First-principles data

Within LAK on r2SCAN geometries, an In atom (bonded to 6 O; 2.88 Å from the defect) at an O vacancy holding two H (charge +2; as one H on metal and a hydroxyl; the missing O was bonded to 2 In and 2 Zn; nearest metals In at 1.9 Å, Zn at 2.1 Å, Zn at 2.2 Å, In at 2.6 Å and Zn at 3.7 Å) in a-InGaZnO (In:Ga:Zn = 5:1:3) (remark: such values missed their lab check, which had only other elements; a learned potential made the glass; the sign means little, as η is near 1) is found to have a ¹¹⁵In quadrupole coupling C_Q (eQV_zz/h) of -163 MHz.

An O atom (bonded to 2 In and 2 Zn at 1.92 to 2.24 Å) in amorphous In-Zn oxide (In:Zn = 1:2) (defect-free, quenched sample 4) was studied in r2SCAN with semicore states (remark: such values missed their lab check; a learned potential made the glass), where its electric quadrupole coupling constant C_Q of the O-17 nucleus equals -1.96 MHz.

An O atom (neighbours Ga at 1.89 Å (which has 4 O), Ga at 1.93 Å (4 O), Ga at 1.98 Å (4 O); 2.02 Å from the defect) at an O vacancy (charge +2; the missing O was bonded to 3 Ga; nearest metals Ga at 2.3 Å, Ga at 2.3 Å, Ga at 2.5 Å, Ga at 3.1 Å and Ga at 3.1 Å) in amorphous Ga2O3 was studied in r2SCAN (remark: not checked against measurements; a learned potential made the glass; without the cell's charged background, about 0.2 eV higher per unit of positive charge; with the core hole its sign may differ), where its initial-state ΔBE(O 1s) vs. the O mean in the defect-free film equals 0.71 eV and its initial-state O 1s core-level shift (CLS) from the same atom's binding energy in the pristine structure equals 1.10 eV.

An O atom (bonded to 2 In and 2 Ga; 3.86 Å from the defect) at interstitial H (charge +1; as a hydroxyl; nearest metals Ga at 2.2 Å, Ga at 2.4 Å, Ga at 2.7 Å, Ga at 2.7 Å and Ga at 2.8 Å) in a-In-Ga-O (cation ratio In:Ga = 1:2) was studied in r2SCAN (remark: such values missed their lab check; a learned potential made the glass; includes a lasting rearrangement of the glass), where its electric quadrupole coupling constant C_Q of the O-17 nucleus equals -2.62 MHz and its electric field gradient asymmetry parameter equals 0.56.

Within r2SCAN+rVV10//rev-vdW-DF2, the reaction Al(dmap)(CH3)2* → Al(dmap)(CH3)* + CH3* on Al-terminated θ-CuAl2(001) precovered with 3.3 dmap per nm² (1.83 nm² cell, dmap: 1-dimethylamino-2-propoxide) (remark: the same calculation in rev-vdW-DF2 missed its lab check on clean surfaces' barriers; the surface itself rearranges; the layer rearranges into a higher form than its reference, and a lower one may exist; it binds differently on the clean surface; the clean surface's cell may differ in width) is found to have a ΔEa,app (covered − clean), with gas-phase reference states of 2.89 eV.

an extra Ca atom in amorphous Al3O3N (charge +2, mean over cells) was studied in r2SCAN (remark: a learned potential made the glass), where its Bader atomic charge of Ca at the TS of the hop equals 1.48 e, its M_tot at the migration TS equals 0.0 μB, its minimum Ca–neighbour separation at the saddle point of the migration path equals 2.14 Å and its transition-state strain energy of the glass matrix for migration equals 3.12 eV.

Within rev-vdW-DF2//r2SCAN+rVV10, atomic N adsorbed on hydroxylated monoclinic ZrO2(-111), with 2.3 terminal OH, 2.3 bridging OH and 2.3 H2O per nm² (coverage 0.75 per nm², reacted: NOH2 (with H2O from the surface, on Zr)) (remark: not checked against measurements; other products may be lower) is found to have a reactive adsorption energy relative to the gas-phase molecule (negative = exothermic) of -2.28 eV.

A Ga atom (with a share of the trapped electrons; neighbours O at 1.87, 1.93 and 2.00 Å; nearest metal In at 2.74 Å; 2.22 Å from the defect) at an O vacancy holding one H (charge -1; as H on metal; the missing O was bonded to 1 In, 1 Ga and 2 Zn; nearest metals In at 2.0 Å, Zn at 2.0 Å, Zn at 2.1 Å, Ga at 2.2 Å and Zn at 3.4 Å) in a-InGaZnO (In:Ga:Zn = 1:1:2) was studied in HSE06 on r2SCAN geometries (remark: such values missed their lab check; a learned potential made the glass; metals trap two of the electrons, and in HSE06 such forms are almost never as stable as charge +1), where its ⁷¹Ga QCC (C_Q) equals 27.9 MHz and its electric field gradient asymmetry parameter equals 0.41.

Within r2SCAN+rVV10, a surface Ta atom (bonded to 5 N, and to 2 F and W of the adsorbate; level with the adsorbate-free surface's top heavy atom) beside intact adsorbed WF6 on distorted cubic TaN(100) without adsorbates (θ = 0.65 nm⁻²) (remark: the thin slab distorts; the surface is metastable, as it has a lower form; a lower magnetic state wasn't used; a bond of the surface opens) is found to have a distance from Ta to its nearest bonded N neighbour of 1.98 Å, a maximum Ta–N bond length of 2.73 Å, a min. Ta-F bond length (F in adsorbate) of 2.08 Å, a Ta-F bond length to adsorbate (max) of 2.33 Å and an interatomic distance of the Ta-W bond (substrate to adsorbate) of 2.56 Å.

Within r2SCAN molecular dynamics, the N primary knock-on atom (PKA) in gallium mononitride (GaN) in P6_3mc (wurtzite, PKA bonded to 4 Ga, 192-atom supercell at 0 K, recoil direction [-0.37 1 -0.63 0.32], 20° from the direction to a bonded neighbor, impact parameter 0.7 Å with the Ga atom 1.8 Å ahead) is found to have a highest kinetic energy reached by any atom except the primary knock-on atom after a recoil of 29.7 eV of 7.5 eV.

Within ωB97X-D3(BJ), the transition state of the gas-phase abstraction Pt(acac)2 + NH2 → Pt(CH3C(O)CHC(CH2)O)(acac) + NH3 (doublet path; acac: acetylacetonate) is found to have a breaking C–H bond length of 1.29 Å, a bond order (Mayer) of the C–H bond undergoing cleavage of 0.59, a length of the forming N–H bond of 1.30 Å and a Mayer bond order between the bond-forming N and H atoms of 0.48.

the dissociation of adsorbed CH3 into adsorbed CH2 and H on Ir(100) was studied in RPBE//rev-vdW-DF2, where its barrier height from the adsorbed reactant to the transition state equals 0.15 eV.